{"compound": "the reaction SiHBr2* → SiBr2* + H* on Mo(111)", "method": "RPBE//rev-vdW-DF2", "remark": "not checked against measurements", "ΔE_rxn (species adsorbed separately) [eV]": -0.34}
{"compound": "reaction Ru(C6H6)(chd)* + O* → Ru(C6H6)* + cyclo[CH(O)CH2CH2CHCHCH]* on Ru(0001)", "system": "chd: 1,3-cyclohexadiene", "method": "RPBE//rev-vdW-DF2", "remark": "this method puts whole depositions too far uphill", "ΔE_rxn (species adsorbed separately) [eV]": -1.04}
{"compound": "Ni(CH3N(CH2)CH2CH2N(CH3)CH3)Cl2(ad) → NiCl2(ad) + CH3N(CH2)CH2CH2N(CH3)CH3(ad) on NiAl(110) (Al/Ni termination)", "method": "r2SCAN+rVV10//rev-vdW-DF2", "remark": "this method puts whole depositions too far uphill", "ΔE_rxn (species adsorbed separately) [eV]": -0.05}
{"compound": "CH2C(CH)O* + O* → CH2C(C)O* + OH* step on the (111) surface of Rh", "method": "rev-vdW-DF2", "remark": "not checked against measurements", "ΔE_rxn (species adsorbed separately) [eV]": 0.19}